First-principles data

When MgAg₂Ga₅ (Pbam) is calculated with mBEEF, the density of electronic states g(E) within roughly 0.4 eV on either side of the Fermi level is 0.327 states/eV per atom.
When a neutral H interstitial in KAcCl4 (P4/mmm) (24-atom cell) is calculated with HSE (remark: doubtful: differences from other cells or methods may come from unequal k-meshes, smearings or other settings), the largest on-site spin moment is 0.376 μB.
When Ba₅SrS₆ (C2/m) is calculated with SevenNet-0 (machine-learned potential), the shear modulus (VRH average) is 16.71 GPa, the Hill-averaged Young's modulus is 42.81 GPa, the Γ-point frequency of the computational cell's topmost phonon branch is 223.6 cm-1, the Poisson's ratio (Hill) is 0.281, the longitudinal wave velocity of the polycrystalline aggregate is 3.655 km s⁻¹ and the transverse sound velocity v_t of the polycrystalline aggregate is 2.017 km s⁻¹.
We ran r²SCAN on the (101̄0) surface plane of CuIn (P6/mmm) (15.3 Å thin film) and found that its calculated energy gap is 0.00 eV.